First-principles data

compound & space group & case & functional & remark & result \\
\hline
orthorhombic WRu₃ & Imm2, no. 44 & - & mBEEF & - & atomic volume 13.8 Å³ per atom \\
WTi2Mo2C5 & R3m & - & DFT (r2SCAN) & - & atomic volume 10.3 Å³ per atom \\
rhombohedral Cu₅NiSn₂ & R3m, no. 160 & - & PET-OMat-S (machine-learned potential) & - & atomic volume 14.2 Å³ per atom \\
rhombohedral Co₂Se₃ (cobalt sesquiselenide) & R3̄, no. 148 & - & MS-PBEl & doubtful: it includes the strain energy of another functional's geometry & formation energy -0.31 eV per atom \\
trigonal Ta₂MoRu₈Ni & P3m1, no. 156 & - & PET-OMat-S (machine-learned potential) & without LO-TO splitting & highest-frequency Γ mode without LO–TO splitting 350 1/cm \\
orthorhombic Ta₄Co₃Ir₃Al₆ & Fmm2, no. 42 & Fmm2 chemical order, 50% hetero-pairs & DFT (r2SCAN) & - & net magnetic moment μ 0.32 μB per atom \\
Sc2In2P3F3 & C2 & -1.5% uniaxial strain along [010] & DFT (r2SCAN) & - & atomic volume 20.3 Å³ per atom \\
Sc2LiAgS4 & Ima2 & - & DFT (r2SCAN) & - & directionally averaged hole effective mass (harmonic mean) 0.702 mₑ \\
monoclinic NbWS₄ & P2/m, no. 10 & - & optB88-vdW & - & N(E) within ~0.2 eV of EF 0.530 states/eV per atom \\
tetragonal FeRuPt₄Ni₄ & P4mm, no. 99 & - & DFT (r2SCAN) & - & net magnetic moment μ 0.81 μB per atom \\
rhombohedral AlGaO₃ & R3c, no. 161 & - & DFT (PBEsol) & - & formation energy -2.55 eV per atom \\
hexagonal Mg₃InN₃ & P6₃/mmc, no. 194 & - & DFT (PBEsol) & - & arithmetic mean of the Voigt and Reuss shear moduli 21.70 GPa; Hill Young's modulus EH 60.42 GPa; elastic constant C11 136.7 GPa; elastic constant C12 77.40 GPa; elastic constant C13 47.78 GPa \\